DFT results

A surface Ge atom (bonded to 2 Ge and Si, and to W of the adsorbate; 0.5 Å below the adsorbate-free surface's top heavy atom) beside reacted WF6 (split into F5W (on Ge and Si) and F (on Si)) on pristine Si0.5Ge0.5(100) with buckled dimers in a p(2×2) arrangement (surface coverage 0.82 nm⁻²) was studied in r2SCAN ΔSCF on r2SCAN+rVV10 geometries (remark: its lab check passed, but had no case like this; one random arrangement of the alloy; a 3p hole stands in for the 3d one; other products may be lower), where its initial-state part of the Ge 3d5/2 shift (relative to the substrate's own line) equals 0.26 eV.